DFT results

Q: What does PBEsol on r2SCAN+rVV10 geometries give for NaCl-type MgO supercell (16 f.u.) with 1 Sc and 1 Li substituting for Mg (lowest-energy configuration found, zero stress, space group I4/mmm, pseudocubic axes with a ≤ b ≤ c) (remark: not checked against measurements)?
A: The site-averaged aa component of the Mg Born effective charge tensor is 1.98 e, the average Born effective charge of Mg along the b axis is 1.98 e, the mean cc component of the Born effective charge tensor of Mg is 1.97 e, the site-averaged aa component of the Li Born effective charge tensor is 1.08 e, the average Born effective charge of Li along the b axis is 1.08 e and the mean cc component of the Born effective charge tensor of Li is 1.22 e.